DFT results

Within PBEsol+DMFT, FePd4Ni4 (I4/mmm, #139) (biaxially strained by -3% in the (110) plane) is found to have a largest long-lived d-shell local moment in the paramagnetic state of 2.888 μB and a largest instantaneous d-shell moment m_inst of 3.016 μB. Within PBEsol+DMFT, NbAg2 (P6/mmm, #191) (shear strain of +1.12% between the [0001] and [1-100] directions) is found to have a largest long-lived d-shell local moment in the paramagnetic state of 0.144 μB, a largest instantaneous d-shell moment m_inst of 1.802 μB and a quasiparticle mass enhancement factor m*/mb of 1.154. Within PBEsol+DMFT, TiRhCoCu (F-43m, #216) is found to have a largest long-lived d-shell local moment in the paramagnetic state of 0.431 μB, a largest instantaneous d-shell moment m_inst of 1.570 μB and a quasiparticle mass enhancement factor m*/mb of 1.441. Within PBEsol+DMFT, Fe4CoIn2 (R-3m, #166) is found to have a largest long-lived d-shell local moment in the paramagnetic state of 2.162 μB and a largest instantaneous d-shell moment m_inst of 2.519 μB. Within PBEsol+DMFT, H4NiNBr3 (P6_3, #173) is found to have a largest long-lived d-shell local moment in the paramagnetic state of 1.874 μB and a largest instantaneous d-shell moment m_inst of 1.909 μB. CaMnCl4 (P2/m) was studied in PBEsol+DMFT, where its largest long-lived d-shell local moment in the paramagnetic state equals 4.877 μB and its largest instantaneous d-shell moment m_inst equals 4.889 μB. Within PBEsol+DMFT, Y3NiCd2 (P-3m1, #164) (with the lattice vectors of Y3PtCd2) is found to have a largest long-lived d-shell local moment in the paramagnetic state of 0.133 μB, a largest instantaneous d-shell moment m_inst of 1.028 μB and a quasiparticle mass enhancement factor m*/mb of 1.128. Within PBEsol+DMFT, NiGe2P3 (Cm, #8) is found to have a largest long-lived d-shell local moment in the paramagnetic state of 0.075 μB, a largest instantaneous d-shell moment m_inst of 0.996 μB and a quasiparticle mass enhancement factor m*/mb of 1.158.